Calculated properties

A Zn atom (bonded to 4 O; 3.05 Å from the defect) at an O vacancy holding one H (charge -1; as H on metal; the missing O was bonded to 1 In and 3 Zn; nearest metals Zn at 1.8 Å, Zn at 2.0 Å, Zn at 2.2 Å, In at 2.7 Å and Zn at 3.0 Å) in amorphous In-Zn oxide (In:Zn = 1:5) was studied in r2SCAN meta-GGA (remark: not checked against measurements; a learned potential made the glass; it may ionize in a larger cell; metals trap two of the electrons, and in HSE06 such forms are almost never as stable as charge +1; includes a lasting rearrangement of the glass; without the cell's charged background, about 0.2 eV higher per unit of positive charge; with the core hole its sign may differ), where its ΔE$_B$(Zn 1s, initial state) with respect to the pristine-film Zn average equals 0.51 eV and its Zn 1s binding energy shift without final-state effects, relative to the same atom in the absence of the defect equals 0.26 eV. thermal ALD of ZrSi2 on Si-terminated ZrSi2(021) (axes c < a < b) from Zr(N(CH3)2)3Cp, then SiH3N(CH3)2 (doses: 10 Pa for 2 s then 100 Pa for 10 s, with 5 s purges) was studied in a mean-field microkinetic model on r2SCAN+rVV10//rev-vdW-DF2 (worse than guessing on published processes) (remark: this model missed its lab check; the model has no sink for the precursor's carbon, so any that stays limits growth; no growth of ZrSi2, with solid SiC favoured; that may be false, as this functional puts deposition too far uphill), where its net Si GPC at 300 °C equals 0.00 atoms/nm² and its net Zr GPC at 300 °C equals 0.00 atoms/nm². Within PBEsol on rescaled r2SCAN geometries, the Si-Cl pair (Si on Mo's site and Cl on Mo's site) in Mo (Im-3m) (108-site supercell, 3.15 Å apart, on lattice sites 2.73 Å apart, sharing no host neighbours) (remark: the same calculation in r2SCAN missed its lab check on indium's pairs in Cu and Ag; may not be converged with the k-mesh) is found to have an E$_b$ (positive if bound) of 0.015 eV. An O atom (bonded to 1 In and 3 Zn; 3.35 Å from the defect) (the lower in coupling of 2 such) at an O vacancy holding one H (charge -1; as H on metal; the missing O was bonded to 1 In and 3 Zn; nearest metals Zn at 1.5 Å, Zn at 1.9 Å, In at 2.2 Å, Zn at 2.7 Å and Zn at 2.9 Å) in amorphous InZnO_x (In/Zn = 1/3) was studied in LAK on r2SCAN geometries (remark: such values missed their lab check; a learned potential made the glass; it may ionize in a larger cell; metals trap two of the electrons, and in HSE06 such forms are almost never as stable as charge +1), where its ¹⁷O quadrupole coupling constant (C_Q) equals -2.70 MHz. Within LAK on r2SCAN geometries, an O atom (bonded to 1 Ga and 3 Zn; 3.74 Å from the defect) at an O vacancy (charge +2; the missing O was bonded to 4 Zn; nearest metals Zn at 1.9 Å, Zn at 2.1 Å, Zn at 2.4 Å, Zn at 3.0 Å and Zn at 3.3 Å) in amorphous GaZnO_x (Ga/Zn = 1/2) (remark: such values missed their lab check; a learned potential made the glass) is found to have a ¹⁷O quadrupole coupling constant (C_Q) of 3.27 MHz. the 8-formula-unit SrTiO$_3$ perovskite supercell with 1 Ba substituted for Sr and 1 Zr for Ti (one quasi-random cell, stress-free, space group R3, pseudocubic axes a ≤ b ≤ c) was studied in r2SCAN+rVV10 (remark: not checked against measurements; the cell is polar, so this may be a frozen ferroelectric's response; omits the quantum motion that keeps real SrTiO3 non-polar; includes local shifts around the defects), where its ionic polarization calculated from formal charges equals 16.7 μC cm⁻². Nickel on the cadmium site in ordered Mg$_{0.75}$Cd$_{0.25}$Te (P$\bar{4}$3m, #215) (ordered compound, μ$_i$ set to the pure elements) was studied in HSE06 hybrid DFT (remark: a hybrid suits this metal reservoir poorly; not checked against measurements), where its defect formation enthalpy with the Fermi energy at midgap equals 0.86 eV, its stable charge state q at midgap E$_F$ equals 0.00 e, its defect formation energy at the valence band maximum (q = 0) equals 0.86 eV and its defect formation energy at the valence band maximum (q = -1) equals 2.52 eV. Within r2SCAN+rVV10, a Si dangling bond (backed by three Si, a centre of the Pb family) near the interface of SiO2 on Si(001) (0.9 Å into the Si from interface 1, total charge 0, reaction: Si-Cl + H2O → Si-OH + HCl) (remark: one path at one site in one model; the products have a lower arrangement; not checked against measurements) is found to have an energy of the final state with respect to the neutral passivated site alone and a free H$_2$O molecule of 1.11 eV. The band of the O-H stretch of OH bonded to Si (2 modes per cell) at the reacting site after the step O-H* + O-HfBr3* → (O)2HfBr2* + HBr (earlier: HfBr4 binds at O-H and loses Br as HBr) on amorphous SiO$_2$ with a surface OH density of 4.1 nm⁻² (slab model with a cell area of 1.5 nm²) was studied in r2SCAN+rVV10 (remark: such values missed their lab check in r2SCAN+rVV10; one small patch, and a learned potential made the glass; the product may have lower forms), where its intensity-weighted harmonic frequency ΣI_iω_i/ΣI_i equals 3826 cm⁻¹, its anharmonic wavenumber ν̃_anh (Morse approximation) equals 3639 cm⁻¹ and its harmonic wavenumber ν̃ of the deuterated analogue (D instead of H) equals 2786 cm⁻¹. a (101) superlattice of rutile TiO2 and GeO2 (2 and 2 cation planes in turn, stress-free) was studied in DFT (PBEsol) (remark: not checked against measurements), where its formation energy ΔE$_f$ with respect to 0.5 TiO$_2$ + 0.5 GeO$_2$, both in the rutile structure equals 54.5 meV per formula unit. Within ωB97M-V without VV10//ωB97X-D3(BJ), gaseous V(NCO)4 (name: tetrakis(isocyanato)vanadium) (remark: not checked against measurements) is found to have an isotropic static electronic polarizability of 21.9 Å^3. Within HSE06 hybrid DFT, beryllium on the silicon site in 3C-SiC (3C polytype, q = -1, S = 1/2, near-C3v symmetry) is found to have a total spin-up minus spin-down population of the Be atoms of 0.05 electrons, a total spin-up minus spin-down population of the C atoms of 0.90 electrons and a total spin-up minus spin-down population of the Si atoms of 0.04 electrons.